formula, method, remark, electronic reaction energy ΔEr [eV], Gibbs free energy of reaction at 200 °C and 1 bar partial pressure of each gas [eV], Gibbs free energy of reaction at 300 °C and 1 bar partial pressure of each gas [eV], Gibbs free energy of reaction at 400 °C and 1 bar partial pressure of each gas [eV]
reaction Ti(N(CH3)2)3Cp(g) + 2 SiH4(g) → TiSi2(s) + 3 CH3NCH2(g) + 5/2 C2H4(g) + 3 H2(g), optB88-vdW//rev-vdW-DF2, "this method missed its lab check, putting depositions too far uphill", 4.20, 0.05, -0.75, -1.55